Calculated properties

formula & space group & case & method & remark & result \\
\hline
V₃Ga₂ & - & slab cut parallel to the (100) plane, ~10 Å thick, outermost Ga replaced by In & DFT-PBEsol & - & mean distance to the nearest neighbour 2.489 Å; height between the outermost atoms 9.553 Å; distance from a replaced site to the nearest atom of the rest of the film 2.724 Å \\
ScPdNi4 & F-43m & neutral Ni-on-Pd antisite, 24-atom cell, from the pure elements & MACE-MPA-0 (machine-learned potential) & - & formation energy 0.77 eV \\
monoclinic V₃Mo₃B₄ & C2, no. 5 & vanadium-site Nb (Nb_V) (6-fold site), site fraction 1/9 & r²SCAN+rVV10 & - & density of states within about 0.4 eV of the Fermi level 0.416 states/eV per atom \\
CoSeS & P3m1 & sheet, 1 layer & TM & - & theoretical band gap 0.00 eV \\
rhombohedral Li₇TaO₆ & R3, no. 146 & Li-site Sn (Sn_Li) (site 1 of 3), site fraction 1/14 & mBJ & - & net spin moment of the cell 1 μB; largest spin moment on one atom 0.246 μB \\
RbMgAgTe2 & - & (100) film, about 9 Å thick, with Se for the outermost Te & DFT-HSE06 & - & theoretical smallest direct gap 2.027 eV \\
cubic Nb₁₅In & Pm3̄m, no. 221 & neutral In on the Nb site (In_Nb) (site 2 of 4), in the indium-rich limit, using a cell of 32 atoms & optB88-vdW & doubtful: it includes the strain energy of another functional's geometry & formation energy 0.12 eV \\
Ti2W3 & R-3m & - & DFT-PBEsol & - & formation energy -0.07 eV/atom \\
orthorhombic Ni₂InTe & Pbcm, no. 57 & - & PET-OMat-S (machine-learned potential) & - & formation energy -0.18 eV/atom \\
monoclinic CaInO₂Cl & C2/m, no. 12 & (100) facet, film 5.4 angstroms in thickness & HISS & - & theoretical band gap 3.55 eV \\
tetragonal ScZr₅Ru₄ & P4/mmm, no. 123 & Zr-site Ta (Ta_Zr) (site 3 of 3), site fraction 1/20 & DFT-PBEsol & - & substitution energy 0.61 eV \\
monoclinic ordered In₀.₅GaAl₀.₅Se₃ & C2/c, no. 15 & (001) facet, film 13.0 angstroms in thickness & DFT-PBEsol & - & ionization energy 5.85 eV \\
TiClI2 & Cmcm & neutral I vacancy, 32-atom cell, from the pure elements & vdW-DF2 & doubtful: it includes the strain energy of another functional's geometry & formation energy 1.77 eV \\
tetragonal SrLaCu₂Ga₁₂ & I4/mmm, no. 139 & - & SevenNet-l3i5 (machine-learned potential) & - & volume 19.4 Å³/atom \\
Ba5AgZn4 & P4/mmm & (110) surface, 11.3 Å film & optB88-vdW & doubtful: it includes the strain energy of another functional's geometry & surface energy 0.74 J/m2 \\
monoclinic Cd₂HgZn₃S₆ & Pm, no. 6 & neutral Hg on the Cd site (Hg_Cd) (site 2 of 2), relative to the pure elements, supercell of 24 atoms & DFT (LDA) & doubtful: it includes the strain energy of another functional's geometry & formation energy 0.59 eV \\
monoclinic Pt₅B₂ & C2/c, no. 15 & (001) facet, film 11.4 angstroms in thickness & r²SCAN+SOC & - & theoretical band gap 0.00 eV \\
tetragonal Co₄CuAl₅ & P4/mmm, no. 123 & (101) facet, film 11.1 angstroms in thickness & DFT-r2SCAN & - & surface energy 2.40 J/m2 \\
triclinic Ni₃AuSn₂Bi & P1, no. 1 & - & DFT (LDA) & - & density of states within about 0.4 eV of the Fermi level 0.539 states/eV per atom \\
CoAu₂Zn₅ & - & slab cut parallel to the (100) plane, approximately 8 Å thick, indexed in the ordered unit cell, with Ag on the outermost Au sites & DFT-HSE06 & doubtful & work function 4.21 eV \\
trigonal HfTiNbN₃ & P3m1, no. 156 & (112̄0) facet, film 4.6 angstroms in thickness & DFT-PBEsol & - & surface energy 2.85 J/m2 \\
rhombohedral Ta₃Ru₄Al & R3̄m, no. 166 & (112̄0) facet, film 6.6 angstroms in thickness & DFT-HSE06 & - & work function 4.73 eV \\
AgCu4 & P4/nmm & Co substituting for Cu (site 3 of 4), 12.5% Co & DFT-HSE06 & - & density of states within about 0.4 eV of the Fermi level 0.266 states/eV per atom; spin polarisation near the Fermi level -12.03 %; net spin moment of the cell 2.26 μB; largest spin moment on one atom 2.377 μB \\
rhombohedral Zr₆Ti₁₂O & R3̄m, no. 166 & (112̄0) facet, film 9.0 angstroms in thickness & DFT-HSE06 & - & theoretical band gap 0.00 eV \\
monoclinic Hf₃Ti₂TaN₆ & C2/m, no. 12 & - & DFT-PBEsol & - & elastic Debye temperature 587.9 K \\
NiAu & P4/nmm & - & DFT-r2SCAN & - & lattice constant a 2.824 Å; lattice constant c 7.062 Å; density 15.07 g/cm³; mean distance to the nearest neighbour 2.530 Å; shortest distance between two atoms 2.390 Å \\
Pt8PdCu2 & C2/m & - & v2-sregTM & - & density of states within about 0.4 eV of the Fermi level 1.151 states/eV per atom \\
Hf₃PtS₈ & - & neutral S vacancy defect (Vac_S) (site 1 of 4) in a sheet, 36-atom supercell & DFT-PBEsol & - & ionization energy 6.07 eV \\
monoclinic ordered In₀.₂₅Ga₀.₇₅P₀.₇₅Sb₀.₂₅ & Pm, no. 6 & - & CAM-B3LYP+SOC & - & theoretical widest gap near the Fermi level 3.026 eV; theoretical gap between filled and empty levels 3.026 eV \\
rhombohedral Sr₂CuSi & R3m, no. 160 & (112̄0) facet, film 4.2 angstroms in thickness & DFT-HSE06 & doubtful: it includes the strain energy of another functional's geometry & surface energy 0.65 J/m2 \\
tetragonal TiMo₈ & I4/mmm, no. 139 & neutral H interstitial defect (Hᵢ), in the titanium-rich limit, using a cell of 27 atoms & PET-OMAD-S (machine-learned potential) & - & formation energy -0.08 eV \\
monoclinic SrAgCrSe₃ & P2₁/m, no. 11 & Ag-site Pb (Pb_Ag), site fraction 1/4 & DFT-r2SCAN & - & theoretical widest gap near the Fermi level 0.322 eV; theoretical gap between filled and empty levels 0.000 eV \\